Computed values

With DFT (PBEsol), we obtain for rhombohedral MgAl$_{2}$O$_{4}$ (R3m, rhombohedral) an electron effective mass of 0.40 electron masses.
Calculations on beta-V$_{2}$O$_{5}$ (P2$_{1}$/m, monoclinic) (+3% [010] uniaxial strain) with r²SCAN+D3(BJ) (remark: doubtful: the result may have an error that comes from the set-up or the analysis) yield an electron effective mass of 1.20 electron masses.
Calculations on Ta2MoO8 (Cmm2) with SCAN (remark: doubtful) yield an electron effective mass of 3.20 electron masses.
Calculations on monoclinic Mg$_{2}$HgZnS$_{4}$ (Cm, monoclinic) (with the lattice vectors of Cd$_{2}$HgZnS$_{4}$) with DFT (PBEsol) yield an electron effective mass of 0.15 electron masses.
With r²SCAN+D3(BJ), we obtain for monoclinic C$_{22}$H$_{14}$N$_{2}$O$_{2}$S (C2/c, monoclinic) (remark: doubtful) an electron effective mass of 3.76 electron masses.
Calculations on an isolated sheet of Sn$_{3}$S$_{4}$Se$_{2}$ with PBEsol+D3 (remark: doubtful) yield an electron effective mass of 0.35 electron masses.
With r²SCAN+D3(BJ), we obtain for monoclinic C$_{14}$H$_{18}$Ag$_{2}$Cl$_{4}$N$_{2}$ (C2/m, monoclinic) (+3% biaxial strain parallel to (001), zero out-of-plane strain) (remark: doubtful) an electron effective mass of 1.43 electron masses.
With LDA+SOC, we obtain for trigonal KMgIrCl$_{6}$ (P312, trigonal) (with the lattice vectors of RbMgIrCl$_{6}$) an electron effective mass of 5.35 electron masses.
Calculations on triclinic C$_{16}$H$_{2}$Br$_{2}$F$_{10}$N$_{4}$ (P$\bar{1}$, triclinic) (under 6 GPa) with vdW-DF2 yield an electron effective mass of 3.95 electron masses.
Calculations on tetragonal Sr$_{2}$ZrO$_{2}$Te$_{2}$ (I4/mmm, tetragonal) with TASK yield an electron effective mass of 0.59 electron masses.
With PBEsol+D3, we obtain for C22H12S2 (P21) (+3% shear strain between [010] and [100]) (remark: doubtful: the cells may differ in a second way, such as a distortion that only some of them made, so their differences needn't come from the stated change) an electron effective mass of 1.98 electron masses.
With DFT (PBEsol), we obtain for orthorhombic SnCdZnSe$_{3}$ (Imm2, orthorhombic) (remark: doubtful) an electron effective mass of 0.29 electron masses.
Calculations on monoclinic C$_{30}$H$_{18}$ (P2$_{1}$/c, monoclinic) (under 2 GPa) with SCC-DFTB+LJ (tight binding) (remark: doubtful) yield an electron effective mass of 6.45 electron masses.
With hybrid DFT (HSE06), we obtain for tetragonal CaIn$_{2}$Te$_{4}$ (I422, tetragonal) ((001) plane strained biaxially by -3%) (remark: doubtful) an electron effective mass of 0.25 electron masses.
With SCAN, we obtain for K2O (R-3m) an electron effective mass of 0.44 electron masses.
Calculations on rhombohedral GaBiTe$_{2}$ (R$\bar{3}$m, rhombohedral) with GAM yield an electron effective mass of 0.14 electron masses.
Calculations on rhombohedral NbSeSH (R3m, rhombohedral) with DFT (r2SCAN) yield an electron effective mass of 0.67 electron masses.
Calculations on CH6BF4N3 (R3m) (at 1 GPa) with DFT (r2SCAN) yield an electron effective mass of 2.20 electron masses.
Calculations on orthorhombic Ag$_{2}$SbScSe$_{4}$ (Ama2, orthorhombic) with DFT (PBEsol) (remark: doubtful: the gap is so narrow that the bands may be inverted) yield an electron effective mass of 0.75 electron masses.
Calculations on monoclinic C$_{4}$H$_{2}$N$_{4}$S$_{4}$ (C2/c, monoclinic) (under 4.5 GPa) with r²SCAN+D3(BJ)-ATM yield an electron effective mass of 2.33 electron masses.
With mTASK, we obtain for Ga2TeSe (P63mc) an electron effective mass of 0.36 electron masses.
Calculations on cubic Pb$_{2}$TiSnO$_{6}$ (Fm$\bar{3}$m, cubic) with r²SCAN+rVV10 yield an electron effective mass of 0.30 electron masses.
With rev-vdW-DF2, we obtain for RbVOCl4 (C2) (remark: doubtful) an electron effective mass of 2.73 electron masses.
With SG4, we obtain for tetragonal MgCdHg$_{2}$Se$_{4}$ (I$\bar{4}$2m, tetragonal) (remark: doubtful: the gap is so narrow that the bands may be inverted) an electron effective mass of 0.03 electron masses.
With HSE12s, we obtain for triclinic C$_{9}$H$_{6}$FNO$_{3}$Se (P$\bar{1}$, triclinic) (with the lattice vectors of C$_{9}$H$_{6}$FNO$_{3}$S) an electron effective mass of 2.92 electron masses.
With DFT (r2SCAN), we obtain for Mg3MoO6 (C2/m) an electron effective mass of 1.31 electron masses.
Calculations on MgCdZn2O4 (Cmmm) with DFT (r2SCAN) yield an electron effective mass of 0.22 electron masses.
Calculations on ilmenite-type ZnSiO$_{3}$ (+3.6% [0001] uniaxial strain) with SOGGA yield an electron effective mass of 0.33 electron masses.
With hybrid DFT (HSE06), we obtain for ilmenite-type ZnGeO$_{3}$ (R$\bar{3}$, rhombohedral) ([1$\bar{1}$00], [0001] shear strain component = +3%) an electron effective mass of 0.27 electron masses.
Calculations on R-Nb$_{2}$O$_{5}$ (C2/m, monoclinic) (+1.2% [001] uniaxial strain) with GLLB-SC yield an electron effective mass of 0.83 electron masses. In the lab, Nb2O5 (α) shows an electron mass of 4 m_e (oxygen-deficient, n-type, Seebeck effect).
Calculations on monoclinic C$_{12}$H$_{6}$N$_{2}$O$_{2}$S (P2$_{1}$/c, monoclinic) with HSE06+D3 yield an electron effective mass of 5.05 electron masses.
Calculations on BaMgC2N4 (R-3m) with WC yield an electron effective mass of 0.69 electron masses.